DFT results

| Crystal | Space group | Case | Theory | Result |
|---|---|---|---|---|
| Au₈Ag₃ | - | (100)-oriented film, film thickness ~13 Å, {510}-oriented with respect to the parent cubic axes, Hg in place of the outermost Au | DFT-PBEsol | mean NN distance 2.842 Å; height difference Δz between the highest and lowest atoms 12.84 Å; nearest-neighbor distance between a substituted site and the rest of the film 2.865 Å |
| In2TeS | Pmn21 | (110) surface, 12.5 Å film | DFT-PBEsol | mean NN distance 2.611 Å; film thickness measured between the outermost atomic centers 9.881 Å; smallest interatomic separation 2.528 Å |